Relaxed structures from a DFT study of these cases:
- a 2-atom Mg cluster on Al(111)
- a single Mg adatom on Al(111)
- a 3-atom Mg cluster on Al(111)
- a 4-atom Mg cluster on Al(111)
- a 5-atom Mg cluster on Al(111)
- a 6-atom Mg cluster on Al(111)

They can include metastable forms and reference structures, such as a clean host or a free molecule. Learned potentials proposed many of the starting structures, and made any amorphous part.

A slab (Al64Mg), relaxed in r2SCAN+rVV10 with the first 32 atoms held:
65
Lattice="11.284 0 0 5.642 9.7722 0 0 0 25.4" pbc="T T F"
Al 1.41 0.814 2
Al 4.232 0.814 2
Al 7.052 0.814 2
Al 9.874 0.814 2
Al 2.821 3.257 2
Al 5.642 3.257 2
Al 8.463 3.257 2
Al 11.284 3.257 2
Al 4.232 5.7 2
Al 7.052 5.7 2
Al 9.874 5.7 2
Al 12.694 5.7 2
Al 5.642 8.143 2
Al 8.463 8.143 2
Al 11.284 8.143 2
Al 14.105 8.143 2
Al 2.821 1.629 4.303
Al 5.642 1.629 4.303
Al 8.463 1.629 4.303
Al 11.284 1.629 4.303
Al 4.232 4.072 4.303
Al 7.052 4.072 4.303
Al 9.874 4.072 4.303
Al 12.694 4.072 4.303
Al 5.642 6.515 4.303
Al 8.463 6.515 4.303
Al 11.284 6.515 4.303
Al 14.105 6.515 4.303
Al 7.052 8.958 4.303
Al 9.874 8.958 4.303
Al 12.694 8.958 4.303
Al 15.516 8.958 4.303
Al 0 -0.001 6.586
Al 2.823 0.002 6.588
Al 5.643 0.005 6.597
Al 8.462 0.002 6.588
Al 1.416 2.443 6.587
Al 4.236 2.442 6.596
Al 7.049 2.441 6.596
Al 9.868 2.442 6.587
Al 2.826 4.882 6.586
Al 5.643 4.885 6.589
Al 8.459 4.882 6.587
Al 11.285 4.887 6.596
Al 4.234 7.331 6.586
Al 7.052 7.33 6.586
Al 9.876 7.335 6.587
Al 12.694 7.336 6.586
Al 1.416 0.805 8.901
Al 4.234 0.816 8.916
Al 7.051 0.816 8.917
Al 9.87 0.805 8.902
Al 11.284 3.213 8.882
Al 2.832 3.253 8.925
Al 5.642 3.256 8.917
Al 8.451 3.251 8.925
Al 4.246 5.703 8.903
Al 7.042 5.702 8.902
Al 9.834 5.723 8.881
Al 12.739 5.726 8.876
Al 5.644 8.145 8.906
Al 8.457 8.154 8.901
Al 11.285 8.155 8.925
Al 14.114 8.156 8.903
Mg 11.298 4.898 11.181

A slab (Al64Mg), relaxed in r2SCAN+rVV10 with the first 32 atoms held:
65
Lattice="11.284 0 0 5.642 9.7722 0 0 0 25.4" pbc="T T F"
Al 1.41 0.814 2
Al 4.232 0.814 2
Al 7.052 0.814 2
Al 9.874 0.814 2
Al 2.821 3.257 2
Al 5.642 3.257 2
Al 8.463 3.257 2
Al 11.284 3.257 2
Al 4.232 5.7 2
Al 7.052 5.7 2
Al 9.874 5.7 2
Al 12.694 5.7 2
Al 5.642 8.143 2
Al 8.463 8.143 2
Al 11.284 8.143 2
Al 14.105 8.143 2
Al 2.821 1.629 4.303
Al 5.642 1.629 4.303
Al 8.463 1.629 4.303
Al 11.284 1.629 4.303
Al 4.232 4.072 4.303
Al 7.052 4.072 4.303
Al 9.874 4.072 4.303
Al 12.694 4.072 4.303
Al 5.642 6.515 4.303
Al 8.463 6.515 4.303
Al 11.284 6.515 4.303
Al 14.105 6.515 4.303
Al 7.052 8.958 4.303
Al 9.874 8.958 4.303
Al 12.694 8.958 4.303
Al 15.516 8.958 4.303
Al 0 0 6.593
Al 2.819 0.001 6.59
Al 5.643 0.011 6.584
Al 8.466 0.001 6.591
Al 1.41 2.442 6.591
Al 4.235 2.445 6.589
Al 7.05 2.445 6.59
Al 9.874 2.441 6.591
Al 2.831 4.882 6.584
Al 5.642 4.884 6.59
Al 8.454 4.881 6.584
Al 11.284 4.888 6.585
Al 4.234 7.331 6.592
Al 7.051 7.331 6.591
Al 9.875 7.329 6.585
Al 12.695 7.33 6.586
Al 1.41 0.814 8.909
Al 4.227 0.83 8.903
Al 7.06 0.83 8.905
Al 9.876 0.814 8.91
Al 2.832 3.246 8.903
Al 8.455 3.246 8.905
Al 5.643 3.259 8.916
Al 11.285 3.26 8.921
Al 4.248 5.7 8.905
Al 7.038 5.7 8.905
Al 9.834 5.678 8.88
Al 12.737 5.678 8.88
Al 5.643 8.146 8.91
Al 8.465 8.144 8.921
Al 14.105 8.144 8.924
Al 11.285 8.192 8.88
Mg 11.287 6.517 11.192

A slab (Al64Mg), relaxed in RPBE with the first 32 atoms held:
65
Lattice="11.4993 0 0 5.7497 9.9587 0 0 0 25.8846" pbc="T T F"
Al 1.437 0.83 2.038
Al 4.313 0.83 2.038
Al 7.187 0.83 2.038
Al 10.062 0.83 2.038
Al 2.875 3.319 2.038
Al 5.75 3.319 2.038
Al 8.624 3.319 2.038
Al 11.499 3.319 2.038
Al 4.313 5.809 2.038
Al 7.187 5.809 2.038
Al 10.062 5.809 2.038
Al 12.936 5.809 2.038
Al 5.75 8.298 2.038
Al 8.625 8.298 2.038
Al 11.499 8.298 2.038
Al 14.374 8.298 2.038
Al 2.875 1.66 4.385
Al 5.75 1.66 4.385
Al 8.625 1.66 4.385
Al 11.499 1.66 4.385
Al 4.313 4.15 4.385
Al 7.187 4.15 4.385
Al 10.062 4.15 4.385
Al 12.936 4.15 4.385
Al 5.75 6.639 4.385
Al 8.625 6.639 4.385
Al 11.499 6.639 4.385
Al 14.374 6.639 4.385
Al 7.187 9.129 4.385
Al 10.062 9.129 4.385
Al 12.936 9.129 4.385
Al 15.812 9.129 4.385
Al 0 -0.001 6.69
Al 2.877 0.002 6.692
Al 5.751 0.005 6.701
Al 8.623 0.002 6.692
Al 1.443 2.49 6.691
Al 4.317 2.488 6.7
Al 7.183 2.488 6.7
Al 10.056 2.489 6.691
Al 2.88 4.976 6.69
Al 5.75 4.978 6.692
Al 8.62 4.975 6.69
Al 11.5 4.98 6.7
Al 4.314 7.471 6.69
Al 7.186 7.47 6.689
Al 10.065 7.475 6.691
Al 12.936 7.476 6.69
Al 1.443 0.82 9.041
Al 10.058 0.82 9.042
Al 11.499 3.274 9.022
Al 4.327 5.812 9.043
Al 7.176 5.811 9.042
Al 10.021 5.832 9.021
Al 12.982 5.835 9.015
Al 5.751 8.3 9.046
Al 8.618 8.309 9.041
Al 14.384 8.311 9.043
Al 4.315 0.832 9.056
Al 7.185 0.831 9.057
Al 2.886 3.315 9.065
Al 5.75 3.318 9.057
Al 8.612 3.313 9.066
Al 11.501 8.311 9.065
Mg 11.513 4.991 11.364

A slab (Al64Mg), relaxed in PBEsol with the first 32 atoms held:
65
Lattice="11.3542 0 0 5.6771 9.833 0 0 0 25.558" pbc="T T F"
Al 1.419 0.819 2.012
Al 4.258 0.819 2.012
Al 7.096 0.819 2.012
Al 9.935 0.819 2.012
Al 2.838 3.277 2.012
Al 5.677 3.277 2.012
Al 8.516 3.277 2.012
Al 11.354 3.277 2.012
Al 4.258 5.735 2.012
Al 7.096 5.735 2.012
Al 9.935 5.735 2.012
Al 12.773 5.735 2.012
Al 5.677 8.194 2.012
Al 8.516 8.194 2.012
Al 11.354 8.194 2.012
Al 14.193 8.194 2.012
Al 2.838 1.639 4.33
Al 5.677 1.639 4.33
Al 8.516 1.639 4.33
Al 11.354 1.639 4.33
Al 4.258 4.097 4.33
Al 7.096 4.097 4.33
Al 9.935 4.097 4.33
Al 12.773 4.097 4.33
Al 5.677 6.556 4.33
Al 8.516 6.556 4.33
Al 11.354 6.556 4.33
Al 14.193 6.556 4.33
Al 7.096 9.014 4.33
Al 9.935 9.014 4.33
Al 12.773 9.014 4.33
Al 15.613 9.014 4.33
Al 0 -0.001 6.614
Al 2.841 0.002 6.617
Al 5.678 0.005 6.625
Al 8.514 0.002 6.617
Al 1.425 2.459 6.616
Al 4.262 2.457 6.625
Al 7.093 2.456 6.625
Al 9.929 2.458 6.615
Al 2.844 4.913 6.614
Al 5.678 4.915 6.617
Al 8.512 4.912 6.615
Al 11.355 4.917 6.625
Al 4.26 7.376 6.614
Al 7.095 7.376 6.614
Al 9.938 7.38 6.615
Al 12.773 7.381 6.615
Al 1.425 0.81 8.939
Al 9.931 0.81 8.94
Al 11.354 3.233 8.92
Al 4.273 5.739 8.941
Al 7.086 5.738 8.94
Al 9.895 5.758 8.919
Al 12.819 5.762 8.914
Al 5.679 8.196 8.944
Al 8.51 8.204 8.939
Al 14.202 8.206 8.941
Al 4.261 0.821 8.953
Al 7.095 0.821 8.955
Al 2.85 3.273 8.963
Al 5.677 3.276 8.955
Al 8.504 3.271 8.963
Al 11.356 8.206 8.963
Mg 11.368 4.928 11.233

A slab (Al64Mg2), relaxed in r2SCAN+rVV10 with the first 32 atoms held:
66
Lattice="11.284 0 0 5.642 9.7722 0 0 0 25.4" pbc="T T F"
Al 1.41 0.814 2
Al 4.232 0.814 2
Al 7.052 0.814 2
Al 9.874 0.814 2
Al 2.821 3.257 2
Al 5.642 3.257 2
Al 8.463 3.257 2
Al 11.284 3.257 2
Al 4.232 5.7 2
Al 7.052 5.7 2
Al 9.874 5.7 2
Al 12.694 5.7 2
Al 5.642 8.143 2
Al 8.463 8.143 2
Al 11.284 8.143 2
Al 14.105 8.143 2
Al 2.821 1.629 4.303
Al 5.642 1.629 4.303
Al 8.463 1.629 4.303
Al 11.284 1.629 4.303
Al 4.232 4.072 4.303
Al 7.052 4.072 4.303
Al 9.874 4.072 4.303
Al 12.694 4.072 4.303
Al 5.642 6.515 4.303
Al 8.463 6.515 4.303
Al 11.284 6.515 4.303
Al 14.105 6.515 4.303
Al 7.052 8.958 4.303
Al 9.874 8.958 4.303
Al 12.694 8.958 4.303
Al 15.516 8.958 4.303
Al 0.008 0.01 6.586
Al 2.824 0.003 6.581
Al 5.638 0.009 6.587
Al 8.466 0.022 6.577
Al 4.236 2.448 6.585
Al 9.874 2.45 6.594
Al 12.694 2.447 6.585
Al 7.057 2.452 6.593
Al 2.823 4.882 6.583
Al 5.658 4.887 6.592
Al 8.465 4.886 6.6
Al 11.271 4.884 6.59
Al 4.254 7.328 6.58
Al 7.059 7.325 6.592
Al 9.873 7.325 6.594
Al 12.676 7.326 6.58
Al 14.107 8.171 8.801
Al 1.426 0.832 8.904
Al 4.227 0.831 8.903
Al 7.05 0.83 8.911
Al 9.884 0.827 8.916
Al 2.825 3.246 8.893
Al 11.278 3.249 8.913
Al 5.652 3.254 8.912
Al 8.466 3.256 8.92
Al 4.249 5.663 8.892
Al 7.07 5.694 8.932
Al 9.861 5.692 8.934
Al 12.676 5.655 8.884
Al 8.47 8.148 8.911
Al 5.709 8.173 8.887
Al 11.232 8.169 8.895
Mg 12.64 7.412 11.202
Mg 4.319 7.465 11.204

A slab (Al64Mg2), relaxed in r2SCAN+rVV10 with the first 32 atoms held:
66
Lattice="11.284 0 0 5.642 9.7722 0 0 0 25.4" pbc="T T F"
Al 1.41 0.814 2
Al 4.232 0.814 2
Al 7.052 0.814 2
Al 9.874 0.814 2
Al 2.821 3.257 2
Al 5.642 3.257 2
Al 8.463 3.257 2
Al 11.284 3.257 2
Al 4.232 5.7 2
Al 7.052 5.7 2
Al 9.874 5.7 2
Al 12.694 5.7 2
Al 5.642 8.143 2
Al 8.463 8.143 2
Al 11.284 8.143 2
Al 14.105 8.143 2
Al 2.821 1.629 4.303
Al 5.642 1.629 4.303
Al 8.463 1.629 4.303
Al 11.284 1.629 4.303
Al 4.232 4.072 4.303
Al 7.052 4.072 4.303
Al 9.874 4.072 4.303
Al 12.694 4.072 4.303
Al 5.642 6.515 4.303
Al 8.463 6.515 4.303
Al 11.284 6.515 4.303
Al 14.105 6.515 4.303
Al 7.052 8.958 4.303
Al 9.874 8.958 4.303
Al 12.694 8.958 4.303
Al 15.516 8.958 4.303
Al 1.417 2.445 6.592
Al 4.233 2.438 6.591
Al 7.05 2.443 6.593
Al 9.876 2.473 6.573
Al 2.823 4.882 6.585
Al 5.643 4.881 6.586
Al 8.469 4.889 6.597
Al 11.281 4.89 6.596
Al 4.232 7.318 6.6
Al 7.06 7.323 6.592
Al 9.874 7.325 6.596
Al 12.688 7.322 6.591
Al 5.661 9.754 6.566
Al 8.47 9.767 6.592
Al 11.278 9.766 6.592
Al 14.087 9.752 6.564
Al 9.874 0.819 8.745
Al 1.416 0.81 8.918
Al 4.233 0.81 8.918
Al 7.051 0.803 8.918
Al 2.835 3.253 8.907
Al 5.638 3.251 8.905
Al 8.437 3.294 8.909
Al 11.322 3.3 8.904
Al 4.235 5.683 8.918
Al 7.056 5.696 8.913
Al 9.875 5.725 8.93
Al 12.696 5.697 8.916
Al 5.67 8.107 8.911
Al 8.473 8.145 8.91
Al 11.273 8.143 8.912
Al 14.076 8.102 8.905
Mg 9.912 2.318 11.187
Mg 15.483 9.098 11.197

A slab (Al64Mg2), relaxed in r2SCAN+rVV10 with the first 32 atoms held:
66
Lattice="11.284 0 0 5.642 9.7722 0 0 0 25.4" pbc="T T F"
Al 1.41 0.814 2
Al 4.232 0.814 2
Al 7.052 0.814 2
Al 9.874 0.814 2
Al 2.821 3.257 2
Al 5.642 3.257 2
Al 8.463 3.257 2
Al 11.284 3.257 2
Al 4.232 5.7 2
Al 7.052 5.7 2
Al 9.874 5.7 2
Al 12.694 5.7 2
Al 5.642 8.143 2
Al 8.463 8.143 2
Al 11.284 8.143 2
Al 14.105 8.143 2
Al 2.821 1.629 4.303
Al 5.642 1.629 4.303
Al 8.463 1.629 4.303
Al 11.284 1.629 4.303
Al 4.232 4.072 4.303
Al 7.052 4.072 4.303
Al 9.874 4.072 4.303
Al 12.694 4.072 4.303
Al 5.642 6.515 4.303
Al 8.463 6.515 4.303
Al 11.284 6.515 4.303
Al 14.105 6.515 4.303
Al 7.052 8.958 4.303
Al 9.874 8.958 4.303
Al 12.694 8.958 4.303
Al 15.516 8.958 4.303
Al 0.005 0.003 6.598
Al 2.824 -0.001 6.6
Al 8.458 0.002 6.596
Al 1.416 2.439 6.592
Al 4.232 2.442 6.592
Al 7.049 2.439 6.593
Al 9.874 2.447 6.61
Al 2.822 4.888 6.588
Al 5.643 4.888 6.588
Al 8.467 4.891 6.594
Al 11.282 4.892 6.593
Al 4.233 7.331 6.588
Al 7.054 7.333 6.593
Al 9.874 7.332 6.601
Al 12.694 7.332 6.592
Al 11.281 9.771 6.6
Al 1.422 0.81 8.935
Al 4.231 0.812 8.921
Al 7.04 0.807 8.933
Al 9.872 0.781 8.898
Al 2.838 3.26 8.906
Al 5.629 3.259 8.906
Al 8.416 3.281 8.892
Al 11.337 3.285 8.886
Al 4.233 5.704 8.907
Al 7.046 5.713 8.909
Al 9.875 5.706 8.94
Al 12.705 5.714 8.908
Al 5.646 8.139 8.909
Al 8.465 8.143 8.921
Al 11.282 8.142 8.921
Al 14.101 8.137 8.906
Mg 9.891 2.541 11.177
Mg 9.851 0.835 13.708

A slab (Al64Mg2, net moment 0.1 μB), relaxed in r2SCAN+rVV10 with the first 32 atoms held:
66
Lattice="11.284 0 0 5.642 9.7722 0 0 0 25.4" pbc="T T F"
Al 1.41 0.814 2
Al 4.232 0.814 2
Al 7.052 0.814 2
Al 9.874 0.814 2
Al 2.821 3.257 2
Al 5.642 3.257 2
Al 8.463 3.257 2
Al 11.284 3.257 2
Al 4.232 5.7 2
Al 7.052 5.7 2
Al 9.874 5.7 2
Al 12.694 5.7 2
Al 5.642 8.143 2
Al 8.463 8.143 2
Al 11.284 8.143 2
Al 14.105 8.143 2
Al 2.821 1.629 4.303
Al 5.642 1.629 4.303
Al 8.463 1.629 4.303
Al 11.284 1.629 4.303
Al 4.232 4.072 4.303
Al 7.052 4.072 4.303
Al 9.874 4.072 4.303
Al 12.694 4.072 4.303
Al 5.642 6.515 4.303
Al 8.463 6.515 4.303
Al 11.284 6.515 4.303
Al 14.105 6.515 4.303
Al 7.052 8.958 4.303
Al 9.874 8.958 4.303
Al 12.694 8.958 4.303
Al 15.516 8.958 4.303
Al 0.005 0.004 6.593
Al 2.823 0.004 6.593
Al 5.647 0.005 6.591
Al 8.466 0.002 6.595
Al 1.414 2.446 6.594
Al 4.233 2.447 6.592
Al 9.878 2.446 6.593
Al 7.057 2.458 6.584
Al 2.825 4.887 6.592
Al 5.65 4.891 6.591
Al 8.466 4.892 6.593
Al 11.288 4.887 6.593
Al 4.247 7.325 6.583
Al 7.059 7.33 6.593
Al 9.867 7.326 6.587
Al 12.701 7.332 6.591
Al 1.416 0.82 8.911
Al 4.238 0.82 8.923
Al 9.878 0.817 8.928
Al 7.058 0.873 8.881
Al 2.826 3.262 8.911
Al 5.641 3.277 8.904
Al 8.477 3.279 8.907
Al 11.291 3.261 8.911
Al 4.249 5.689 8.905
Al 7.061 5.705 8.918
Al 9.873 5.694 8.908
Al 12.702 5.707 8.924
Al 5.668 8.145 8.907
Al 8.457 8.148 8.91
Al 11.254 8.128 8.876
Al 14.162 8.119 8.878
Mg 12.762 8.984 11.164
Mg 11.305 8.151 13.714

A slab (Al64Mg2), relaxed in RPBE with the first 32 atoms held:
66
Lattice="11.4993 0 0 5.7497 9.9587 0 0 0 25.8846" pbc="T T F"
Al 1.437 0.83 2.038
Al 4.313 0.83 2.038
Al 7.187 0.83 2.038
Al 10.062 0.83 2.038
Al 2.875 3.319 2.038
Al 5.75 3.319 2.038
Al 8.624 3.319 2.038
Al 11.499 3.319 2.038
Al 4.313 5.809 2.038
Al 7.187 5.809 2.038
Al 10.062 5.809 2.038
Al 12.936 5.809 2.038
Al 5.75 8.298 2.038
Al 8.625 8.298 2.038
Al 11.499 8.298 2.038
Al 14.374 8.298 2.038
Al 2.875 1.66 4.385
Al 5.75 1.66 4.385
Al 8.625 1.66 4.385
Al 11.499 1.66 4.385
Al 4.313 4.15 4.385
Al 7.187 4.15 4.385
Al 10.062 4.15 4.385
Al 12.936 4.15 4.385
Al 5.75 6.639 4.385
Al 8.625 6.639 4.385
Al 11.499 6.639 4.385
Al 14.374 6.639 4.385
Al 7.187 9.129 4.385
Al 10.062 9.129 4.385
Al 12.936 9.129 4.385
Al 15.812 9.129 4.385
Al 1.438 2.492 6.703
Al 4.313 2.489 6.686
Al 7.188 2.491 6.704
Al 10.062 2.52 6.695
Al 2.877 4.977 6.687
Al 5.748 4.977 6.687
Al 8.629 4.98 6.706
Al 11.495 4.98 6.706
Al 4.312 7.46 6.721
Al 7.189 7.462 6.7
Al 10.062 7.459 6.698
Al 12.935 7.461 6.7
Al 5.768 9.939 6.681
Al 14.356 9.939 6.68
Al 8.627 9.951 6.69
Al 11.497 9.951 6.69
Al 10.061 0.833 8.887
Al 4.312 0.826 9.032
Al 2.886 3.316 9.035
Al 5.74 3.315 9.035
Al 7.187 5.803 9.05
Al 12.937 5.803 9.05
Al 8.634 8.297 9.043
Al 11.486 8.296 9.043
Al 1.436 0.822 9.071
Al 7.187 0.819 9.071
Al 8.588 3.359 9.079
Al 11.539 3.362 9.077
Al 4.312 5.792 9.062
Al 10.061 5.831 9.076
Al 5.782 8.257 9.085
Al 14.337 8.254 9.082
Mg 10.079 2.352 11.382
Mg 15.793 9.276 11.392

A slab (Al64Mg2), relaxed in PBEsol with the first 32 atoms held:
66
Lattice="11.3542 0 0 5.6771 9.833 0 0 0 25.558" pbc="T T F"
Al 1.419 0.819 2.012
Al 4.258 0.819 2.012
Al 7.096 0.819 2.012
Al 9.935 0.819 2.012
Al 2.838 3.277 2.012
Al 5.677 3.277 2.012
Al 8.516 3.277 2.012
Al 11.354 3.277 2.012
Al 4.258 5.735 2.012
Al 7.096 5.735 2.012
Al 9.935 5.735 2.012
Al 12.773 5.735 2.012
Al 5.677 8.194 2.012
Al 8.516 8.194 2.012
Al 11.354 8.194 2.012
Al 14.193 8.194 2.012
Al 2.838 1.639 4.33
Al 5.677 1.639 4.33
Al 8.516 1.639 4.33
Al 11.354 1.639 4.33
Al 4.258 4.097 4.33
Al 7.096 4.097 4.33
Al 9.935 4.097 4.33
Al 12.773 4.097 4.33
Al 5.677 6.556 4.33
Al 8.516 6.556 4.33
Al 11.354 6.556 4.33
Al 14.193 6.556 4.33
Al 7.096 9.014 4.33
Al 9.935 9.014 4.33
Al 12.773 9.014 4.33
Al 15.613 9.014 4.33
Al 1.423 2.459 6.625
Al 4.258 2.457 6.615
Al 7.094 2.458 6.626
Al 9.935 2.489 6.605
Al 2.841 4.914 6.614
Al 5.676 4.913 6.615
Al 8.52 4.92 6.628
Al 11.351 4.921 6.627
Al 4.258 7.363 6.635
Al 7.102 7.367 6.622
Al 9.935 7.368 6.625
Al 12.768 7.366 6.621
Al 5.697 9.814 6.597
Al 8.52 9.827 6.62
Al 11.35 9.826 6.62
Al 14.173 9.814 6.597
Al 9.934 0.823 8.772
Al 4.258 0.816 8.94
Al 2.85 3.275 8.939
Al 5.669 3.273 8.939
Al 8.525 8.193 8.947
Al 11.342 8.192 8.947
Al 1.415 0.813 8.974
Al 7.099 0.809 8.974
Al 8.482 3.316 8.954
Al 11.392 3.319 8.95
Al 4.258 5.722 8.963
Al 7.097 5.731 8.952
Al 12.773 5.731 8.952
Al 9.935 5.755 8.977
Al 5.708 8.155 8.959
Al 14.158 8.152 8.954
Mg 9.956 2.327 11.217
Mg 15.591 9.157 11.225

A slab (Al64Mg2), relaxed in RPBE with the first 32 atoms held:
66
Lattice="11.4993 0 0 5.7497 9.9587 0 0 0 25.8846" pbc="T T F"
Al 1.437 0.83 2.038
Al 4.313 0.83 2.038
Al 7.187 0.83 2.038
Al 10.062 0.83 2.038
Al 2.875 3.319 2.038
Al 5.75 3.319 2.038
Al 8.624 3.319 2.038
Al 11.499 3.319 2.038
Al 4.313 5.809 2.038
Al 7.187 5.809 2.038
Al 10.062 5.809 2.038
Al 12.936 5.809 2.038
Al 5.75 8.298 2.038
Al 8.625 8.298 2.038
Al 11.499 8.298 2.038
Al 14.374 8.298 2.038
Al 2.875 1.66 4.385
Al 5.75 1.66 4.385
Al 8.625 1.66 4.385
Al 11.499 1.66 4.385
Al 4.313 4.15 4.385
Al 7.187 4.15 4.385
Al 10.062 4.15 4.385
Al 12.936 4.15 4.385
Al 5.75 6.639 4.385
Al 8.625 6.639 4.385
Al 11.499 6.639 4.385
Al 14.374 6.639 4.385
Al 7.187 9.129 4.385
Al 10.062 9.129 4.385
Al 12.936 9.129 4.385
Al 15.812 9.129 4.385
Al 0.005 0.003 6.702
Al 2.878 -0.001 6.704
Al 8.62 0.002 6.7
Al 1.443 2.485 6.696
Al 4.313 2.488 6.696
Al 7.184 2.485 6.697
Al 10.062 2.494 6.715
Al 2.876 4.981 6.691
Al 5.75 4.981 6.692
Al 8.628 4.985 6.697
Al 11.497 4.986 6.696
Al 4.313 7.471 6.692
Al 7.188 7.473 6.697
Al 10.062 7.471 6.705
Al 12.937 7.472 6.696
Al 11.496 9.958 6.704
Al 10.061 0.796 9.038
Al 2.892 3.323 9.046
Al 5.737 3.322 9.046
Al 8.576 3.344 9.031
Al 11.553 3.348 9.026
Al 4.314 5.813 9.047
Al 7.18 5.822 9.049
Al 12.947 5.823 9.048
Al 5.754 8.294 9.049
Al 14.37 8.292 9.046
Al 1.449 0.826 9.076
Al 4.312 0.828 9.062
Al 7.174 0.823 9.073
Al 10.063 5.815 9.081
Al 8.626 8.299 9.061
Al 11.498 8.298 9.061
Mg 10.08 2.59 11.36
Mg 10.039 0.851 13.939

A slab (Al64Mg2), relaxed in PBEsol with the first 32 atoms held:
66
Lattice="11.3542 0 0 5.6771 9.833 0 0 0 25.558" pbc="T T F"
Al 1.419 0.819 2.012
Al 4.258 0.819 2.012
Al 7.096 0.819 2.012
Al 9.935 0.819 2.012
Al 2.838 3.277 2.012
Al 5.677 3.277 2.012
Al 8.516 3.277 2.012
Al 11.354 3.277 2.012
Al 4.258 5.735 2.012
Al 7.096 5.735 2.012
Al 9.935 5.735 2.012
Al 12.773 5.735 2.012
Al 5.677 8.194 2.012
Al 8.516 8.194 2.012
Al 11.354 8.194 2.012
Al 14.193 8.194 2.012
Al 2.838 1.639 4.33
Al 5.677 1.639 4.33
Al 8.516 1.639 4.33
Al 11.354 1.639 4.33
Al 4.258 4.097 4.33
Al 7.096 4.097 4.33
Al 9.935 4.097 4.33
Al 12.773 4.097 4.33
Al 5.677 6.556 4.33
Al 8.516 6.556 4.33
Al 11.354 6.556 4.33
Al 14.193 6.556 4.33
Al 7.096 9.014 4.33
Al 9.935 9.014 4.33
Al 12.773 9.014 4.33
Al 15.613 9.014 4.33
Al 0.005 0.003 6.626
Al 2.842 -0.001 6.628
Al 8.511 0.002 6.625
Al 1.424 2.454 6.62
Al 4.259 2.457 6.62
Al 7.093 2.454 6.621
Al 9.935 2.463 6.639
Al 2.84 4.919 6.616
Al 5.678 4.919 6.617
Al 8.519 4.922 6.622
Al 11.352 4.923 6.621
Al 4.259 7.377 6.617
Al 7.098 7.378 6.621
Al 9.935 7.377 6.63
Al 12.773 7.378 6.621
Al 11.351 9.832 6.628
Al 9.934 0.786 8.936
Al 2.856 3.281 8.944
Al 5.664 3.28 8.944
Al 8.468 3.302 8.929
Al 11.407 3.305 8.924
Al 4.26 5.74 8.945
Al 7.09 5.749 8.947
Al 12.784 5.75 8.946
Al 5.681 8.189 8.947
Al 14.189 8.187 8.944
Al 1.431 0.815 8.974
Al 4.258 0.817 8.959
Al 7.083 0.813 8.971
Al 9.936 5.742 8.978
Al 8.518 8.194 8.959
Al 11.352 8.193 8.959
Mg 9.953 2.557 11.229
Mg 9.912 0.84 13.776

A slab (Al64Mg3), relaxed in r2SCAN+rVV10 with the first 32 atoms held:
67
Lattice="11.284 0 0 5.642 9.7722 0 0 0 25.4" pbc="T T F"
Al 1.41 0.814 2
Al 4.232 0.814 2
Al 7.052 0.814 2
Al 9.874 0.814 2
Al 2.821 3.257 2
Al 5.642 3.257 2
Al 8.463 3.257 2
Al 11.284 3.257 2
Al 4.232 5.7 2
Al 7.052 5.7 2
Al 9.874 5.7 2
Al 12.694 5.7 2
Al 5.642 8.143 2
Al 8.463 8.143 2
Al 11.284 8.143 2
Al 14.105 8.143 2
Al 2.821 1.629 4.303
Al 5.642 1.629 4.303
Al 8.463 1.629 4.303
Al 11.284 1.629 4.303
Al 4.232 4.072 4.303
Al 7.052 4.072 4.303
Al 9.874 4.072 4.303
Al 12.694 4.072 4.303
Al 5.642 6.515 4.303
Al 8.463 6.515 4.303
Al 11.284 6.515 4.303
Al 14.105 6.515 4.303
Al 7.052 8.958 4.303
Al 9.874 8.958 4.303
Al 12.694 8.958 4.303
Al 15.516 8.958 4.303
Al 0.007 0.004 6.605
Al 2.825 0.004 6.603
Al 5.645 0.007 6.598
Al 8.47 0.006 6.598
Al 1.415 2.445 6.604
Al 4.23 2.443 6.591
Al 7.057 2.432 6.611
Al 9.881 2.442 6.591
Al 2.828 4.886 6.598
Al 5.634 4.896 6.612
Al 8.475 4.894 6.614
Al 11.281 4.886 6.598
Al 4.24 7.332 6.598
Al 7.055 7.337 6.591
Al 9.871 7.327 6.597
Al 12.698 7.332 6.584
Al 1.418 0.819 8.917
Al 4.229 0.81 8.935
Al 7.06 0.763 8.921
Al 9.891 0.807 8.933
Al 5.61 3.239 8.884
Al 8.506 3.233 8.895
Al 2.815 3.258 8.936
Al 11.305 3.256 8.928
Al 4.191 5.733 8.924
Al 9.918 5.727 8.931
Al 12.698 5.705 8.912
Al 7.053 5.751 8.897
Al 11.29 8.145 8.912
Al 14.109 8.146 8.915
Al 5.644 8.163 8.933
Al 8.473 8.164 8.926
Mg 7.036 2.312 11.275
Mg 5.519 4.928 11.277
Mg 8.555 4.938 11.281
